Computed values

transition-state theory on HSE06-D3(BJ)//r2SCAN+rVV10 run on otherwise H-covered Si(001)-(2×1) with SB steps (nonrebonded), reaction SiH4(g) → SiH3* + H* (dissociative adsorption) at two neighbouring atoms of a step's edge (bare Si and bare Si), 4.73 nm² cell (remark: r2SCAN+rVV10 missed its lab check on barriers; a spin crossing wasn't calculated) finished: log10 k (s⁻¹) for barrier crossing from the adsorbed state, 800 °C = 10.2
transition-state theory on rev-vdW-DF2//r2SCAN+rVV10 run on H-covered Si(001)-2×1, reaction SiHCl3(g) + H* → SiHCl2* + HCl(g) (exchange with a surface group; the two bonds swap partners) at a surface Ge atom next to Ge, 2.36 nm² cell (remark: not checked against measurements) finished: log10 k (s⁻¹) for barrier crossing from the adsorbed state, 800 °C = 5.3